Ca3Au4Bi [#166]; r2SCAN meta-GGA; calculated VBM–CBM gap: 0.00 eV
NaMg2RhH8 [#164]; r2SCAN shifted to the HSE06 gap; refractive index at 589 nm (E ⊥ c): 2.03; refractive index along the c axis at 589 nm: 1.94
V3Mo3Si2 [#155]; r2SCAN meta-GGA; formation energy per atom: -0.52 eV/atom
Ta4CuGa [#97]; r2SCAN meta-GGA; formation energy per atom: -0.15 eV/atom
Mg6PdAu3 [P21/m]; r2SCAN meta-GGA; 4d orbital population per Pd atom (occupied states): 9.7; occupied Pd 4d band centre relative to EF: -3.14 eV; 5d orbital population per Au atom (occupied states): 9.8; occupied Au 5d band centre relative to EF: -5.13 eV
YNiCu2Ga4 [#166]; r2SCAN meta-GGA; 4d orbital population per Y atom (occupied states): 2.1; occupied Y 4d band centre relative to EF: -2.21 eV; 3d orbital population per Ni atom (occupied states): 8.9; occupied Ni 3d band centre relative to EF: -2.04 eV; 3d orbital population per Cu atom (occupied states): 9.7; occupied Cu 3d band centre relative to EF: -3.73 eV
PuI2Cl6 [C2/c]; r2SCAN+rVV10; Pu-projected spin moment magnitude from a calculation with spin-orbit coupling: 3.68 Bohr magnetons; net μ_spin (SOC): 3.88 μB per formula unit
V12Ga3Ge [#47]; r2SCAN meta-GGA; main component Vzz of the EFG tensor at Ge: 0.77 ×10²¹ V/m²; quadrupole asymmetry parameter for germanium: 0.86; Ge NQCC (absolute value): 3.65 MHz; position of the highest-frequency peak in the germanium NQR spectrum: 0.570 MHz
CdHf2TeO8 [Cmmm]; r2SCAN meta-GGA; 4d orbital population per Cd atom (occupied states): 9.9; occupied Cd 4d band centre relative to the VBM: -6.08 eV; 5d orbital population per Hf atom (occupied states): 1.7; occupied Hf 5d band centre relative to the VBM: -3.49 eV; 5s orbital population per Te atom (occupied states): 0.7; occupied Te 5s band centre relative to the VBM: -9.88 eV
La3Ir3Zn2 [#63]; r2SCAN meta-GGA; main component Vzz of the EFG tensor at Zn: 1.99 ×10²¹ V/m²; quadrupole asymmetry parameter for zinc: 0.30; Zn NQCC (absolute value): 5.88 MHz; position of the highest-frequency peak in the zinc NQR spectrum: 1.74 MHz
SrZr2N3 [#71]; r2SCAN meta-GGA; B0: 152 GPa
Y2CuIn8 [#123]; r2SCAN meta-GGA; reflectivity for light of wavelength 450 nm: 68 %; reflectivity for light of wavelength 550 nm: 71 %; reflectivity for light of wavelength 633 nm: 72 %; reflectivity for light of wavelength 650 nm: 72 %